Computed values

When Ag2Co(SO4)F3 [P1] is calculated with r²SCAN, the formation energy per atom is -1.4 eV per atom. We ran r²SCAN+rVV10 on MgAuInSe2 [P-3] and found that its formation energy per atom is -0.8 eV per atom. We ran r²SCAN on Cu2NiIn [Pmmn] and found that its formation energy per atom is 0.0 eV per atom. When ScV2Ge [P4/mmm] is calculated with r²SCAN, the formation energy per atom is -0.5 eV per atom. When SrRu2S5 [P-1] is calculated with r²SCAN, the formation energy per atom is -0.9 eV per atom. We ran r²SCAN on ZrNiCu [Cmcm] (no spin) and found that its formation energy per atom is -0.3 eV per atom. When FeCuAl2 [P4/mmm] is calculated with r²SCAN, the formation energy per atom is -0.3 eV per atom. We ran r²SCAN on Ba3Sn3N4 [P21] and found that its formation energy per atom is -0.6 eV per atom. We ran r²SCAN on KFeSe2 [Cmc21] and found that its formation energy per atom is -0.8 eV per atom. We ran r²SCAN on Li3Co4Ni3Ga8 [Cmmm] and found that its formation energy per atom is -0.3 eV per atom. We ran r²SCAN on Au2Al3Si5 [Cmcm] and found that its formation energy per atom is -0.1 eV per atom. We ran r²SCAN+rVV10 on MgNi2Fe2Sn2Se7 [Immm] and found that its formation energy per atom is -0.5 eV per atom. We ran r²SCAN on CaPd2O2(SeO4) [P21/m] and found that its formation energy per atom is -1.2 eV per atom. When RuAl2Sn4 [C2] is calculated with r²SCAN, the formation energy per atom is -0.2 eV per atom. We ran r²SCAN on Zn3CoTaN4 [P21/c] and found that its formation energy per atom is -0.4 eV per atom. When Ga5Ge2Bi [P1] is calculated with r²SCAN, the formation energy per atom is 0.1 eV per atom. When ScMo2N3 [P63/mmc] is calculated with r²SCAN, the formation energy per atom is -1.0 eV per atom. We ran r²SCAN+U on CaAgCoF6 [Pc] and found that its formation energy per atom is -2.6 eV per atom. We ran r²SCAN+U on MnPdF4 [R-3] and found that its formation energy per atom is -2.2 eV per atom. We ran r²SCAN+rVV10 on ZrSbAs [C2/m] and found that its formation energy per atom is -0.8 eV per atom. When La2ScNiPt2C4 [Pmm2] is calculated with r²SCAN, the formation energy per atom is -0.5 eV per atom. We ran r²SCAN on Sc2Re [Fd-3m] and found that its formation energy per atom is 0.0 eV per atom. We ran r²SCAN on Li3Mn4CuP4 [P4/nmm] and found that its formation energy per atom is -0.7 eV per atom. When Mo7Si3 [P-1] is calculated with r²SCAN, the formation energy per atom is -0.3 eV per atom. When LaBiO2 [P21/m] (NSP calculation) is calculated with r²SCAN+rVV10, the formation energy per atom is -2.5 eV per atom. We ran r²SCAN+rVV10 on Li8AsCl5 [C2/m] and found that its formation energy per atom is -1.7 eV per atom. When AgBiTe2 [R-3m] is calculated with r²SCAN+rVV10, the formation energy per atom is -0.2 eV per atom. We ran r²SCAN+rVV10 on CuInGe2P4 [Pc] and found that its formation energy per atom is -0.2 eV per atom. When GeTaN3 [R-3m] is calculated with r²SCAN, the formation energy per atom is -0.6 eV per atom. When LaTaCuSi [Cmcm] is calculated with r²SCAN, the formation energy per atom is -0.5 eV per atom. We ran r²SCAN on Sc3Ge [Cmcm] and found that its formation energy per atom is -0.6 eV per atom. We ran r²SCAN+rVV10 on MoP2S2 [P-3m1] and found that its formation energy per atom is -0.6 eV per atom.